First-principles data

Y2Cu2Si3 in Cmcm | r2SCAN | formation energy -0.69 eV per atom
monoclinic ordered Ag2Te0.5Se2.5 in Pm | r²SCAN+rVV10 | formation energy -0.04 eV per atom
Cu5Sn in C2/m | r2SCAN | formation energy 0.05 eV per atom
SrZrO3 in Pnma | r²SCAN+rVV10 | formation energy -3.65 eV per atom; vs observed: formation enthalpy -422.6 kcal/mol (298 K)
cubic ScLiRb2Cl6 in Fm-3m | r²SCAN+rVV10 | formation energy -2.42 eV per atom
chalcopyrite AgAlS2 in I-42d | r²SCANh | formation energy -0.95 eV per atom
tetragonal PbSi3 in P-4m2 | r²SCAN+rVV10 | formation energy 0.29 eV per atom
orthorhombic SnZnF4 in Cmc2_1 | r²SCAN+rVV10 | formation energy -2.51 eV per atom
tetragonal Al2CuRh3 in P4/mmm | r2SCAN | formation energy -0.79 eV per atom
rhombohedral Ge5Te6 in R-3m | PBEsol | formation energy -0.08 eV per atom
orthorhombic HgMg2S3 in Fdd2 | r2SCAN | formation energy -1.17 eV per atom
orthorhombic CdCa2As2 in Cmc2_1 | r2SCAN | formation energy -1.12 eV per atom
cubic Zr6ScN8 in Fm-3m | r2SCAN | formation energy -1.90 eV per atom
Sc2S3 in Fddd | r2SCAN | formation energy -2.20 eV per atom; vs observed: formation enthalpy -1171.5 kJ/mol (298 K)
orthorhombic CrMgO4 in Cmcm | HSE06 | formation energy -1.95 eV per atom; vs observed: CrMgO4 (phase not stated): formation enthalpy -321.1 kcal/mol (298 K)
rhombohedral ScNaTe2 in R-3m | r2SCAN | formation energy -1.42 eV per atom